Simulation summary

Formula; Symmetry; System; Theory; Result
NbMnAuSnSi; Pmc2₁, No. 26; -; r²SCAN; "mass density 9.28 g/cc; energy above the convex hull of competing phases 64 meV/atom; cohesive energy (E_coh) 4.56 eV per atom; DOS at the Fermi level 0.37 per eV per atom"
Nb₃V₂N₆; P6₃/mcm, No. 193; -; GGA-PBEsol; "mass density 7.00 g/cc; DOS at the Fermi level 0.32 per eV per atom"
GeN; R3̄, No. 148; -; r²SCAN; "mass density 4.85 g/cc; energy above the convex hull of competing phases 153 meV/atom; cohesive energy (E_coh) 4.32 eV per atom"
CoAu₂Mo₂Te₅; P2₁/m, No. 11; -; r2SCAN+rVV10; "mass density 9.26 g/cc; energy above the convex hull of competing phases 51 meV/atom; cohesive energy (E_coh) 3.88 eV per atom; DOS at the Fermi level 0.16 per eV per atom"
CuMg₂O₃; Immm, No. 71; -; r2SCAN+U; "mass density 4.74 g/cc; energy above the convex hull of competing phases 66 meV/atom"
In11Sn; P6/mmm; -; r²SCAN; "mass density 7.18 g/cc; cohesive energy (E_coh) 2.44 eV per atom; DOS at the Fermi level 0.46 per eV per atom"
FeCuC; C2/m, No. 12; -; r²SCAN; "mass density 6.50 g/cc; energy above the convex hull of competing phases 102 meV/atom; cohesive energy (E_coh) 5.29 eV per atom; DOS at the Fermi level 0.30 per eV per atom"
AuGeSe₃; C2/m, No. 12; -; r2SCAN+rVV10; "mass density 6.41 g/cc; energy above the convex hull of competing phases 73 meV/atom; cohesive energy (E_coh) 3.34 eV per atom; DOS at the Fermi level 0.19 per eV per atom"
PtGaTaTe₅; C2/m, No. 12; -; r2SCAN+rVV10; "mass density 8.18 g/cc; energy above the convex hull of competing phases 51 meV/atom; cohesive energy (E_coh) 4.13 eV per atom; DOS at the Fermi level 0.23 per eV per atom"
GaGeCO₆; P2₁/c, No. 14; -; r2SCAN+rVV10; "mass density 3.54 g/cc; energy above the convex hull of competing phases 106 meV/atom; cohesive energy (E_coh) 5.13 eV per atom"
Mn8Si; Cmcm; -; r²SCAN; "mass density 6.71 g/cc; energy above the convex hull of competing phases 41 meV/atom; cohesive energy (E_coh) 3.47 eV per atom; DOS at the Fermi level 0.52 per eV per atom"
K₁₂Ti₁₃Te₂₆; R3̄, No. 148; -; GGA-PBEsol; "mass density 4.96 g/cc; energy above the convex hull of competing phases 41 meV/atom; DOS at the Fermi level 0.43 per eV per atom"
Mo₂Mn₄Ga₃C₃; Cmcm, No. 63; ISPIN = 1; r²SCAN; "mass density 8.07 g/cc; cohesive energy (E_coh) 4.59 eV per atom; DOS at the Fermi level 0.655 per eV per atom"
LaGeO₂(PO₄); P1̄, No. 2; -; r2SCAN+rVV10; "mass density 5.12 g/cc; energy above the convex hull of competing phases 87 meV/atom; cohesive energy (E_coh) 6.00 eV per atom"
Co₂BPSe₆; R3, No. 146; -; r2SCAN+rVV10; "mass density 5.57 g/cc; energy above the convex hull of competing phases -13 meV/atom; cohesive energy (E_coh) 3.93 eV per atom"
Na₂BaSiO₄; P2₁3, No. 198; -; r²SCAN; "mass density 4.20 g/cc; energy above the convex hull of competing phases 54 meV/atom; cohesive energy (E_coh) 5.18 eV per atom"
TaNb₂Se₅; R3m, No. 160; -; r2SCAN+rVV10; "mass density 7.44 g/cc; energy above the convex hull of competing phases -6 meV/atom; cohesive energy (E_coh) 5.44 eV per atom; DOS at the Fermi level 0.34 per eV per atom"
LaCrMoN₄; Pnma, No. 62; -; r²SCAN; "mass density 5.67 g/cc; cohesive energy (E_coh) 5.55 eV per atom"
Zn₄PF₅; P31m, No. 157; -; r2SCAN+rVV10; "mass density 3.36 g/cc; energy above the convex hull of competing phases 157 meV/atom; cohesive energy (E_coh) 3.34 eV per atom"
MoS₃; R3̄, No. 148; -; rev-vdW-DF2; "mass density 3.93 g/cc; energy above the convex hull of competing phases 365 meV/atom"
CuIn₂GeO₆; C2/m, No. 12; -; r²SCAN; "mass density 5.92 g/cc; energy above the convex hull of competing phases 195 meV/atom; cohesive energy (E_coh) 4.40 eV per atom"
YIrW₃O₁₂; R3̄, No. 148; -; r²SCAN; "mass density 5.09 g/cc; energy above the convex hull of competing phases 73 meV/atom; cohesive energy (E_coh) 6.37 eV per atom"
Nb₂Cr₄C₃; P3̄m1, No. 164; ISPIN = 1; r²SCAN; "mass density 7.22 g/cc; cohesive energy (E_coh) 5.52 eV per atom; DOS at the Fermi level 0.415 per eV per atom"
Lu₃Fe₂Si₃; Cmcm, No. 63; -; r²SCAN; "mass density 8.59 g/cc; energy above the convex hull of competing phases 7 meV/atom; cohesive energy (E_coh) 5.19 eV per atom; DOS at the Fermi level 0.33 per eV per atom"